- Pd6 Sb1 Te2 in #107, pressurized to 7.5 GPa: HSE06 hybrid DFT DOS within ~0.2 eV of EF 0.344 states/eV per atom
- Hg1 Lu1 Sn2 in #129: HISS+SOC DOS within ~0.2 eV of EF 0.370 states/eV per atom
- Ag2 Se1 Te2 in #12, -4.5% (001) biaxial strain: GGA-PBEsol DOS within ~0.2 eV of EF 0.465 states/eV per atom, average in-plane stress (tensile positive) -2.225 GPa
- Ge2 W1 in #139: HSE12s DOS within ~0.2 eV of EF 0.109 states/eV per atom
- Ga4 Ti3 in #71, lattice parameters set to Zr3Ga4 values: r2SCAN meta-GGA DOS within ~0.2 eV of EF 0.646 states/eV per atom
- Ag2 Au1 Ni1 in #123, pressurized to 1.5 GPa: r2SCAN meta-GGA (remark: doubtful: the average over energy may be far from the value at the Fermi level itself, and can even change the other way) DOS within ~0.2 eV of EF 0.586 states/eV per atom
- P1 Pb1 Pt5 in #123, +1.2% (110) biaxial strain: GGA-PBEsol DOS within ~0.2 eV of EF 0.365 states/eV per atom, strain energy per atom 5.388 meV per atom, average in-plane stress (tensile positive) 4.344 GPa
- Ce1 Ni1 in #221: HSEsol+SOC DOS within ~0.2 eV of EF 1.263 states/eV per atom, Fermi velocity averaged over the Fermi surface 3.462 10⁵ m/s, energy per atom referenced to the Cmcm structure 151.5 meV per atom